Calculated properties

Within hybrid DFT (HSE06), Rh substituting for Al in alpha-Al2O3 (R-3c, rhombohedral) (charge -3, spin 1/2, about C1 symmetry, nucleus: O with 3 Al at 1.79 to 1.86 Å and 1 Rh at 2.12 Å, 2.12 Å from the atom with the most spin) (remark: this charge is never the stable one) is found to have a net p spin on the atom (in its PAW sphere) of 0.040 electrons. Within binary-encounter-Bethe (BEB) theory on Hartree-Fock orbitals with an ωB97M-V threshold, gaseous As(OH)(OiPr)2 (name: hydroxydiisopropoxyarsine) (remark: this method missed its lab check) is found to have a peak total electron-impact ionization cross section of 22.8 Å². W (bcc) sigma-5 (210)[001] symmetric tilt boundary containing F (one solute per 0.90 nm² of boundary area) was studied in DFT (r2SCAN) (remark: not checked against measurements), where its free-surface segregation energy from a substitutional site in bulk W (negative if bound) (solute at its most stable site on either fracture surface) equals -7.31 eV. Within RPBE//r2SCAN+rVV10, the reaction O-ZnMe* + H2O → O-Zn(OH)* + CH4 (co-reactant's ligand exchange; following O-H* + ZnMe2 → O-ZnMe* + CH4; the grafted Zn is bonded to one O and one OH of the surface) on bixbyite In2O3(111) with a bridging hydroxyl coverage of 3.4 OH/nm² (periodic surface cell, 1.78 nm²) (remark: not checked against measurements) is found to have an adsorption energy before reaction (negative if bound) of -0.46 eV, a reaction energy (from the separated reactants to the separated products) of 0.18 eV, a reaction energy (from the separated reactants to the separated products, at the best site found) of -0.48 eV, a reaction energy (from the separated reactants to the adsorbed products, before desorption) of 0.25 eV and a desorption energy of the gaseous product of -0.07 eV. The F-Ga pair (F_O–Ga_Hf) in ordered Hf0.5Zr0.5O2 (Pc, monoclinic) (polar orthorhombic phase, Hf and Zr in alternate (001) planes, charge +1, spin 1/2, on the O site with 2 Hf and 1 Zr at a mean 2.11 Å, about C1 symmetry, nucleus: O with 1 Hf at 2.05 Å and 2 Zr at 2.05 to 2.17 Å, 2.76 Å from the atom with the most spin) was studied in hybrid DFT (HSE06) (remark: a lower, rearranged state exists), where its isotropic ¹⁷O hyperfine coupling a equals -7.70 MHz, its axial ¹⁷O hyperfine coupling b (A∥ = a + 2b) equals -5.66 MHz, its quadrupole coupling eQVzz/h of ¹⁷O equals -1.39 MHz, its field-gradient asymmetry η equals 0.30, its net spin on the atom (in its Voronoi cell) equals 0.030 electrons and its net s spin on the atom (in its PAW sphere) equals 0.001 electrons. An O atom (bonded to 2 In and 2 Zn at 1.91 to 2.23 Å) (the lower in coupling of 2 such) in a-InGaZnO (In:Ga:Zn = 5:1:3) (quenched, defect-free, sample ID 5) was studied in HSE06 on r2SCAN geometries (remark: such values missed their lab check; a learned potential made the glass), where its quadrupole coupling C_Q of ¹⁷O equals -1.35 MHz. the transition state of the gas-phase addition Ta((CH3)3CN)(N(CH3)2)3 + Si2H6 → Ta(SiH3NC(CH3)3)(N(CH3)2)3(SiH3) (singlet path) was studied in ωB97X-D3(BJ), where its Ta-H Mayer bond order (longer additional bond between the two reactants) equals 0.23 and its total Hirshfeld charge on the first reactant's atoms equals 0.21 e. Within PBEsol ΔSCF on r2SCAN+rVV10 geometries, a Cl atom (bonded to Mo, and to Hf of the surface; Cl-Mo 2.60 Å, Cl-surface Hf 2.65 Å) of intact adsorbed MoOCl4 on clean (-111) face of HfO2 in the monoclinic phase (surface coverage 0.76 nm⁻²) (remark: not checked against measurements) is found to have a core-level Cl 2p3/2 binding-energy shift (relative to Cl bonded to Mo in gaseous MoOCl4) of -2.02 eV. Within rev-vdW-DF2, an ordered monolayer of the thiol C12H23F3S (R-SH → RS* + ½ H2, R = 12,12,12-trifluorododecyl) on clean Ta(110) (3.26 × 10¹⁴ molecules/cm², 1 per cell) (remark: this kind of calculation missed its lab check; such tilts were far too large) is found to have a tilt of the tails from the surface normal of 54 degrees. The band of the rock of CH3 bonded to N (the 2nd highest in wavenumber of 4 such; one mode per cell) at the reacting site after the step SiMe3(NMe2) → SiMe3* + NMe2* on Mo(110), with half a layer of O in threefold hollows (2×1) (1.1 nm² cell) was studied in r2SCAN+rVV10 (remark: the product may have lower forms), where its share of the named motion in the band equals 76 %. Within r2SCAN on r2SCAN+rVV10 geometries, iron-doped 2H-MoSe2 (P63/mmc) at a doping level of 6.7×10²⁰ atoms/cm³ (4.17% Mo-site substitution) (3D bulk layered phase, charge-neutral ordered dopants, undoped r2SCAN+rVV10 cell, mm2 dopant site, no spin-orbit) (remark: not checked against measurements; another form is close in energy, and other methods may prefer it) is found to have a shift on doping of the fourth-lowest level into which the conduction band edge splits (majority spin) of 0.199 eV and a spectral weight of the fourth-lowest level into which the conduction band edge splits (majority spin) of 13 %. diffusion of the pair of substitutional B and a vacancy on Si sites along the (112)[1-10] symmetric tilt grain boundary in C11b WSi2 was studied in DFT (PBEsol) (remark: not checked against measurements), where its segregation energy from the same defect in bulk WSi2 (negative if bound) equals -3.25 eV. The Be-Mg pair (Be_Al–Mg_Al) in wurtzite AlN (P63mc, hexagonal) (charge -1, spin 1/2, about Cs symmetry, nucleus: Al with 4 N at 1.87 to 1.92 Å, 2.79 Å from the atom with the most spin) was studied in hybrid DFT (HSE06), where its net spin on the atom (in its Voronoi cell) equals -0.005 electrons, its net p spin on the atom (in its PAW sphere) equals -0.002 electrons and its net d spin on the atom (in its PAW sphere) equals -0.001 electrons. Within rev-vdW-DF2//r2SCAN+rVV10, the reaction Br* + H* → HBr(g) (recombinative desorption) at two neighbouring top atoms (C-Br and C-H) on otherwise H-covered diamond(111) surface (slab area 0.88 nm² per cell) (remark: not checked against measurements; a structure isn't fully relaxed) is found to have a reaction energy (to the separated products) of 3.80 eV. An O atom (in ClMoO2; bonded to Mo, and to 2 Cu of the surface) of the adsorbed product of the step MoO2Cl2 → MoO2Cl* + Cl* on clean Cu(110) (surface coverage 0.93 nm⁻²) was studied in RPBE ΔSCF on r2SCAN+rVV10 geometries (remark: not checked against measurements; not fully relaxed in its magnetic state; the product may have lower forms), where its core-level O 1s binding-energy shift (relative to O bonded to Mo in gaseous MoO2Cl2, after adding the adsorbate-free surface's work function) equals -3.66 eV. Within RPBE//rev-vdW-DF2, Ir(CH2CCH2)(CO)3(ads) on CH3C-precovered Ir(111) with a CH3C areal density of 6.2 × 10^14 cm⁻² (cell cross-section 1.61 nm^2) (remark: the same calculation in rev-vdW-DF2 missed its lab check on clean surfaces; an adsorbed state may be short-lived) is found to have a formation energy (against Ir(s), CH4(g), H2O(g) and H2(g)) of 11.89 eV and a change in adsorption energy from the clean surface (positive if weaker) of 3.56 eV.